Computed values

atomic N on α-cristobalite SiO2(101), NH2 coverage 4.9 nm⁻², coverage 0.61 per nm², reacted: N2H2 (with NH2 from the surface, on Si) by HSE06-D3//r2SCAN+rVV10 (remark: not checked against measurements; the surface is metastable, as it has a lower form; other products may be lower) -> reactive adsorption energy from the gas (negative if exothermic) -2.55 eV
SiH2Cl2 on bare Si(111)-(2×2) featuring adatoms and rest atoms, coverage 0.65 per nm², reacted: split into SiH2Cl (on Si) and Cl (on Si), 1 Si-Cl bond opened by rev-vdW-DF2//r2SCAN+rVV10 (remark: the same calculation in r2SCAN+rVV10 missed its lab check; other products may be lower) -> reactive adsorption energy from the gas (negative if exothermic) -1.94 eV
C2H6 adsorbed on bare β-Si3N4(0001), coverage 0.67 per nm², reacted: split into C2H5 (on Si) and H (on N), 1 C-H bond opened by rev-vdW-DF2//r2SCAN+rVV10 (remark: not checked against measurements; the surface is metastable, as it has a lower form; other products may be lower) -> reactive adsorption energy from the gas (negative if exothermic) -1.89 eV
NF3 adsorbed on aminated monoclinic HfO2(001), with 3.8 bridging NH2 and 3.8 bridging OH per nm², coverage 0.95 per nm², reacted: split into NF2 (on N) and F (on Hf), 1 F-N bond opened by rev-vdW-DF2//r2SCAN+rVV10 (remark: not checked against measurements; the surface is metastable, as it has a lower form; other products may be lower) -> reactive adsorption energy from the gas (negative if exothermic) -2.57 eV
acetylacetone (enol) adsorbed on GaN(0001), with H on three in four of the top Ga atoms, coverage 0.95 per nm², reacted: C5H9O2 (with H from the surface, on Ga) by ωB97M-V//r2SCAN+rVV10 (remark: not checked against measurements; the slab has an unscreened polarization field; other products may be lower) -> reactive adsorption energy from the gas (negative if exothermic) -2.29 eV
Si2Cl6 adsorbed on the clean GaAs(110) surface, coverage 0.74 per nm², reacted: split into Si2Cl5 (on As) and Cl (on Ga), 1 Si-Cl bond opened by ωB97M-V//r2SCAN+rVV10 (remark: the same calculation in r2SCAN+rVV10 missed its lab check; other products may be lower) -> reactive adsorption energy from the gas (negative if exothermic) -1.61 eV
N adsorbed on Ge(111):H, one H per top Ge atom, coverage 0.80 per nm², reacted: NH (with H from the surface, on Ge) by rev-vdW-DF2//r2SCAN+rVV10 (remark: not checked against measurements; other products may be lower) -> reactive adsorption energy from the gas (negative if exothermic) -3.67 eV
EtOH adsorbed on hydroxylated tetragonal SrTiO3(001), SrO-ended, with 3.3 OH that bridge two Sr and 3.3 lattice OH per nm², coverage 0.83 per nm², reacted: split into C2H5O (on Sr) and H (on O), 1 O-H bond opened by ωB97M-V//r2SCAN+rVV10 (remark: not checked against measurements; the real surface's reconstruction is left out; the surface is metastable, as it has a lower form; other products may be lower) -> reactive adsorption energy from the gas (negative if exothermic) -1.13 eV
Ti(NMe2)4 adsorbed on fluorinated rutile TiO2(110), with 5.2 terminal F and 5.2 bridging F per nm², coverage 0.87 per nm², reacted: its Ti on 2 F, rearranged, and in the adsorbate 1 N-N bond formed by r2SCAN+rVV10 (remark: not checked against measurements; electrons probably enter the slab's conduction band, so it's sensitive to the cell and method; depends on the slab's thickness; the surface is metastable, as it has a lower form; other products may be lower) -> reactive adsorption energy from the gas (negative if exothermic) -2.85 eV
MoCl5 adsorbed on the hydroxylated (0001) surface of wurtzite ZnO with 5.6 bridging OH per nm², coverage 0.92 per nm², reacted: split into MoCl4 (on O and Zn) and Cl (on Zn), 1 Mo-Cl bond opened by r2SCAN+rVV10 (remark: not checked against measurements; the slab has an unscreened polarization field; other products may be lower) -> reactive adsorption energy from the gas (negative if exothermic) -5.27 eV
NF3 adsorbed on fluorinated bixbyite Y2O3(111), with 3.1 bridging F per nm², coverage 0.52 per nm², reacted: split into NO (with O from the surface, on O and Y) and 3 × F (on Y), 3 F-N bonds opened by HSE06-D3//r2SCAN+rVV10 (remark: not checked against measurements; other products may be lower) -> reactive adsorption energy from the gas (negative if exothermic) -6.74 eV
trisilylamine adsorbed on fluorinated rutile SnO2(110), with 4.7 terminal F and 4.7 bridging F per nm², coverage 0.78 per nm², reacted: 1 of its Si on 2 F, rearranged, and in the adsorbate 1 Si-H bond opened and 1 N-H bond formed by r2SCAN+rVV10 (remark: not checked against measurements; electrons probably enter the slab's conduction band, so it's sensitive to the cell and method; depends on the slab's thickness; other products may be lower) -> reactive adsorption energy from the gas (negative if exothermic) -2.09 eV